Computed values

the reaction Ni(CO)4* → Ni(CO)3* + CO* on Ni/Si-terminated NiSi(111) precovered with 2.6 Si per nm², 1.16 nm² cell by harmonic transition-state theory on r2SCAN+rVV10//rev-vdW-DF2 (remark: the same calculation in rev-vdW-DF2 missed its lab check on clean surfaces' barriers; only an estimate, as no saddle converged; may be too fast, as any rise to the separated fragments isn't counted) => lg(k_fwd/s⁻¹) at 200 °C 5.1, lg(k_fwd/s⁻¹) at 300 °C 6.2, lg(k_fwd/s⁻¹) at 400 °C 7.1, log10 of the reactive sticking coefficient at 300 °C -6.2
decomposition of chemisorbed or physisorbed Ti(NH)Br₃ to surface-bound Ti(NH)Br₂ and Br on N/Ti-terminated TiN(100) by rev-vdW-DF2 (remark: this method puts whole depositions too far uphill) => ΔE_rxn (species adsorbed separately) 0.48 eV
oxygen vacancy located in the (100) 180° domain wall of tetragonal BaTiO₃, a and b locked to those of SrTiO₃, defect with q = +2 at (0.5, 0, 0.5) (non-polar parent cell, fractional), A_wall = 65 Å² per defect, flat-wall switching path by r2SCAN on r2SCAN+rVV10 geometries (remark: not checked against measurements) => energy barrier for moving the defect-free domain wall over the same wall area 0.312 eV
an adlayer of atomic Cl on Al-terminated RuAl(100), 1.07 nm² cell by rev-vdW-DF2 => work function at a coverage of 0.9 per nm² 4.09 eV, q_Bader per adsorbate (average, 0.9 nm⁻²) -0.87 e, work function at a coverage of 3.7 per nm² 5.47 eV, q_Bader per adsorbate (average, 3.7 nm⁻²) -0.84 e, work function at a coverage of 5.6 per nm² 5.76 eV, q_Bader per adsorbate (average, 5.6 nm⁻²) -0.82 e
α-O₂Te, zinc dopant on a tellurium site, under the most favourable growth conditions for the dopant, Δμ_Zn = -2.47 eV and Δμ_Te = -0.97 eV relative to the elemental phases by r2SCAN with HSE06 band edges (remark: not checked against measurements) => defect formation energy of the 0 charge state for EF at the valence band edge 3.10 eV, defect formation energy of the -2 charge state for EF at the valence band edge 5.41 eV, defect formation energy with EF halfway between the VBM and CBM 1.24 eV
amorphous Si₃N₄ with 4.3×10¹⁴ cm⁻² NH₂ and 4.3×10¹⁴ cm⁻² NH, reaction N-H* + Ru(EtCp)2 → N-Ru(EtCp)* + EtCpH (Ru(EtCp)2 = bis(ethylcyclopentadienyl)ruthenium) at a full inhibitor layer of methanesulfonic acid (bound by MeSO3H + NH2* → CH3SO3* + NH3; 3.4 per nm²), less one molecule per cell,, simulation cell cross-section 1.16 nm² by r2SCAN+rVV10 (remark: a spectator ligand has slipped on or left its metal; an unconfirmed saddle; one patch of a glass that a learned potential made; the slab has a lower form) => length of the reacting H–C bond in the transition-state structure 1.17 angstrom, length of the reacting Ru–N bond in the transition-state structure 2.13 angstrom, length of the reacting N–H bond in the transition-state structure 2.81 angstrom, rTS(Ru–C), shortest of 5 reacting contacts 2.14 angstrom, reacting ruthenium–carbon distance at the transition state, longest of 5 2.24 angstrom
cubic BN, fluorine dopant on a nitrogen site, net charge +2 per defect, number density 1 x 10^20/cm^3, scattering by free charge carriers excluded by PBEsol (partly with r2SCAN force constants) + T-matrix and Boltzmann transport (remark: the same calculation in r2SCAN missed its lab check on dopants that give free carriers; the defect's scattering is probably a little low) => average rate of phonon scattering by defects at 3 THz 0.48 ns⁻¹, average rate of phonon scattering by defects at 4 THz 2.1 ns⁻¹, average rate of phonon scattering by defects at 6 THz 80 ns⁻¹, average rate of phonon scattering by defects at 8 THz 71 ns⁻¹, average rate of phonon scattering by defects at 12 THz 51 ns⁻¹, average rate of phonon scattering by defects at 16 THz 98 ns⁻¹
zero-bias MIM junction of FE Hf₀.₅Zr₀.₅O₂(001) (Pca2_1) with Mo(110) on both sides, 8 cation planes thick, ordered alloy, bcc Mo strained to fit the film, abrupt single-domain model, polarization counted from cubic fluorite, with 1/2 O added and 1/2 H added for each outermost cation at its top interface, polarized away from the top interface, at the interface that the polarization points away from by r2SCAN+rVV10 (remark: not checked against measurements) => area-normalised count of contacts from film hydrogen to electrode molybdenum 6.3 per nm², smallest interatomic separation between film-side H and electrode-side Mo 1.78 angstrom, average H(film)–Mo(electrode) contact distance 1.87 angstrom, area-normalised count of contacts from film oxygen to electrode molybdenum 25.2 per nm², smallest interatomic separation between film-side O and electrode-side Mo 2.04 angstrom, average O(film)–Mo(electrode) contact distance 2.15 angstrom
gaseous propane (C3H8), C atom (bonded to 2 H and 2 C), in the isolated-molecule limit by HSE06 ΔSCF on r2SCAN+rVV10 geometries => C 1s core-electron binding energy (CEBE) relative to vacuum after calibration to a single measured line 290.69 eV, ΔEB(C 1s) relative to C bound to 4 H in CH₄(g) -0.15 eV
substitutional C impurity at a lattice site 4.6 Å beneath the (110) surface of Ta, off-site relaxation of C by r2SCAN+rVV10 on rescaled rev-vdW-DF2 geometries (remark: the same calculation in rev-vdW-DF2 missed its lab check on pure metals) => formation energy of substitutional C at the Ta site with respect to CH₄(g) − 2 H₂(g) and Ta(s) 3.13 eV
Σ3 [11̄0] (221̄)/(001) asymmetrical tilt grain boundary in diamond-structure germanium by HSE (remark: from thin grains and few k-points, so it can be tenths of an eV off; the two grains' band edges are offset, which narrows the gap) => computed band gap 0.17 eV, position of the highest occupied level relative to the bulk valence band edge 0.04 eV, lowest unoccupied level relative to the bulk conduction band minimum -0.46 eV
overall reaction IrH(CO)₄ (g) + 2 O₂ (g) → Ir (s) + 4 CO₂ (g) + 1/2 H₂ (g) by CCSD(T) with measured sublimation enthalpies => ΔrH(298 K) -9.98 eV
the gas-phase protolysis RuCp2 + N2H4 → Ru(NH2NH)Cp + CpH by ωB97X-D3(BJ) => R_Ru–C (reacting bond in reactant 1) 2.17 angstrom, Mayer's bond order for the reacting ruthenium-carbon bond in the first-listed reactant 2.44, Hirshfeld atomic charge on ruthenium in reactant 1 0.30 e, R_H–N (reacting bond in reactant 2) 1.02 angstrom, Mayer bond order in reactant 2 of the H–N bond involved in the reaction 0.99
the third transition state in the aqueous cleavage of the Sn-O bond of Sn(OH)3-OSi(OH)3 (a cluster model of a silicate of Sn) by HF with H3O⁺, 3 further explicit waters, etchant at 1 mol/L, its parts already together, a path on which the metal first binds the new group; at this point: Sn-O breaks by ωB97M-V/SMD//B3LYP-D4 => WBI of the Sn–O bond to the leaving group 0.04, q_IAO(central Sn) 2.07 e, partial charge on the leaving oxygen from intrinsic atomic orbital analysis -0.89 e
Ru₂Si [Pnma, no. 62], isolated [100] wire in vacuum, 0.43 nm in diameter,, 6 atoms per unit cell, composition Ru₄Si₂, T = 300 K, transport along the wire axis by RPBE on rescaled r2SCAN geometries (remark: not checked against measurements) => ballistic conductance for a Fermi level shift of -0.2 eV 2.90 G₀, ballistic conductance for a Fermi level shift of -0.1 eV 1.86 G₀, ballistic conductance for a Fermi level shift of +0.1 eV 1.46 G₀, ballistic conductance for a Fermi level shift of +0.2 eV 1.67 G₀
Si [Fd3̄m, no. 227], [112̄] shear on (111) at fixed hydrostatic p = 4 GPa, other σij relaxed, σ and ε taken with respect to the unsheared state at p by GGA-PBEsol => true stress in shear at 21% strain 5.82 GPa, true stress in shear at 24.5% strain 5.94 GPa, true stress in shear at 28% strain 5.87 GPa, true stress in shear at 31.5% strain 5.59 GPa
amorphous SiCN:H dielectric whose H atomic fraction is 39% (represented by Si₃₆N₂₂C₂₈H₅₄), reaction Si-CH3 + H2S → Si-SH + CH4 of one molecule with one Si-CH3 bond, one typical scissile bond (1.87 Å), attack at Si bearing 1 H and 3 C, leaving-group C attached to 3 H and 1 Si at 105°, 113° and 114° to the scissile bond by r2SCAN+rVV10 (remark: this method missed its lab check on reaction energies; the glass is a bond-switching model) => reaction free energy ΔG (T = 25 °C, p = 1 bar for each gas, byproduct desorbed into the gas) -0.73 eV, reaction free energy ΔG (T = 400 °C, p = 1 bar for each gas, byproduct desorbed into the gas) -0.67 eV, reaction free energy ΔG (T = 900 °C, p = 1 bar for each gas, byproduct desorbed into the gas) -0.58 eV
amorphous indium zinc oxide (In:Zn = 1:1 in atomic ratio) with interstitial hydrogen, 162-atom supercell, sample 6, EF at the CBM, referenced to ½H₂ by HSE06 (relaxed in HSE06) (remark: a learned potential made the glass; the activation energy is too high, to judge by measurements; the highest saddle's energy is only estimated) => combined formation (lowest) and long-range migration energy, E_f + Eb, in the +1 charge state -0.02 eV
(Mg, Ti)-codoped w-GaN with Mg on 12.5% and Ti on 12.5% of cation sites, zero stress, single Ga₃₆Mg₆Ti₆N₄₈ SQS, monodomain state by HSE (remark: not checked against measurements) => stiffness matrix element C11 320 GPa, stiffness matrix element C12 132 GPa, stiffness matrix element C13 106 GPa, stiffness matrix element C33 311 GPa, stiffness matrix element C44 88 GPa
gas-phase dissociation BMe2(OiPr) → BMe2 + OiPr by PBE0-D3(BJ)//ωB97X-D3(BJ) (remark: not checked against measurements) => energy required to break the bond at T = 0 K 5.66 eV
ZrO₂:Ti (Pca2₁, Ti on 6.25% of cation sites), (111) film, -3% biaxial strain, Zr₃₀Ti₂O₆₄ SQS cell, single domain, axis 1 = long axis, axis 3 ∥ P (fluorite reference) by r2SCAN+rVV10 => frozen-ion piezoelectric constant e33 0.67 C m⁻², internal-strain part of the piezoelectric stress constant e33 -3.44 C m⁻², clamped-ion component C33 of the elastic tensor 450 GPa
loss of one O atom from adsorbed CH₃O to the surface, forming CH₃* and O*, on Si-terminated NiSi₂(111) by r2SCAN+rVV10//rev-vdW-DF2 (remark: not checked against measurements) => ΔE_rxn (species adsorbed separately) -0.21 eV
Rh5 cluster on Ag(111), most stable 3D or vertical isomer by r2SCAN+rVV10 => closest Rh···Rh contact within the cluster 2.48 angstrom, closest contact with a surface Ag atom 2.67 angstrom, net atomic charge summed over the cluster, Bader method -0.09 e, net Hirshfeld spin moment of the cluster 6.6 μ_B, cluster–support adhesion energy, E_adh (gas-phase cluster fixed in the adsorbed geometry as reference, positive for binding) 7.18 eV
bare Ru(0001), surface Ru atom (bonded to 9 Ru, and to C of the adsorbate; level with the adsorbate-free surface's top heavy atom; one of 3 alike) beside the adsorbed product of the step InMe3 → InMe2* + Me*, coverage 0.99 per nm² by r2SCAN on r2SCAN+rVV10 geometries (remark: the product may have lower forms) => ground-state partial charge on Ru from Bader analysis 0.06 e, net Bader charge of the core-ionized ruthenium atom, core-hole charge included -0.22 e
a-In–Ga–Zn–O with cation ratio In:Ga:Zn = 3:1:1, In atom (bonded to 5 O; to 6 O without the defect; 3.55 Å from the defect) at an O vacancy holding two H (charge +2; as one H on metal and a hydroxyl; the missing O was bonded to 1 In and 3 Zn; nearest metals In at 2.0 Å, Zn at 2.1 Å, Zn at 2.3 Å, Zn at 2.8 Å and Zn at 3.1 Å) by r²SCAN (remark: not checked against measurements; a learned potential made the glass; without the cell's charged background, about 0.2 eV higher per unit of positive charge; with the core hole its sign may differ) => initial-state In 1s core-level binding energy shift relative to the In average in the defect-free film -0.04 eV, In 1s binding energy shift in the initial-state approximation, relative to the same atom without the defect 0.38 eV
NH(ads) on clean W(110), molecular adsorption, coverage 0.88 nm⁻² by rev-vdW-DF2 (remark: the same calculation in r2SCAN+rVV10 missed its lab check) => electronic adsorption energy ΔE_ads, exothermic negative -6.18 eV
a-Al₂O₃ with a surface OH coverage of 7.2 per nm², reaction MoCl5 → MoCl4* + Cl* at a full inhibitor layer of CF3C2H4SH (bound by CF3C2H4SH + OH* → C3H4SF3* + H2O; 2.7 per nm²), simulation cell cross-section 1.11 nm² by HSE06-D3(BJ)//r2SCAN+rVV10 (remark: not checked against measurements; a product has no bond to the surface, and might desorb; a surface atom is drawn up, over an unknown barrier; one patch of a glass that a learned potential made; other bonds change too; the slab has a lower form) => ΔEr for forming the adsorbed products from the non-interacting reactants -2.05 eV
HfAl₂O₅ glass, reaction Al-O + HF → Al-F + H-O of one molecule with one Al-O bond, one bond chosen for a low-lying TS, d(Al–O) = 1.8 Å, ∠Al–O–Al = 120° and 131° from this bond, 4 O on the attacked Al, 3 Al on the leaving O by r2SCAN+rVV10 (remark: this method missed its lab check on reaction energies; a learned potential made the glass; other bonds change too; the search is unsure in glasses with a metal; the molecule falls apart with no barrier; includes a lasting rearrangement of the glass) => overall reaction energy from the free gas molecule and guest-free glass to the product (negative if downhill) -1.48 eV
BH₃ on Br-precovered Mo(110) (6.2 Br/nm²), cell cross-section 1.12 nm^2 by optB88-vdW//rev-vdW-DF2 (remark: the same calculation in rev-vdW-DF2 missed its lab check on clean surfaces) => adsorbate binding energy (negative = attractive) -2.17 eV, ΔE_ads relative to the clean surface (positive = weaker adsorption) 0.64 eV
surface reaction Al(CH₃)₃Cl(ads) + TaCl₄(ads) → Al(CH₃)₂Cl(ads) + Ta(CH₃)Cl₄(ads) on Al-terminated Al₃Ta(110) by harmonic transition-state theory on rev-vdW-DF2 (remark: this method missed its lab check on barriers) => base-10 logarithm of the per-site reverse rate constant in s⁻¹ at 300 °C and unit coverages 3.0
gaseous LaCl3(NCMe), name: (acetonitrile)trichlorolanthanum by B2GP-PLYP-D3(BJ)//ωB97X-D3(BJ) (remark: not checked against measurements) => vertical ionization potential 10.26 eV, first adiabatic ionization energy 9.37 eV, vertical first electron affinity 0.33 eV, EA_ad 1.24 eV, vertical electron detachment energy of the anion 2.70 eV
Sc-doped rutile TiO₂ with 1 Sc replacing Ti and 1 interstitial H per 16 formula units, most stable ordering identified (P1), optimized at zero stress, undistorted rutile axes labeled so that a ≤ b by GGA-PBEsol (remark: not checked against measurements; the rutile cell can't hold a distortion that may lower it; functionals disagree on how polar it is; undoped rutile TiO2 comes out much too soft; includes local shifts around the defects) => site-averaged Ti polar displacement δa 0.019 angstrom, mean Ti polar displacement along the b axis 0.010 angstrom, mean polar off-centring of titanium along the c axis 0.034 angstrom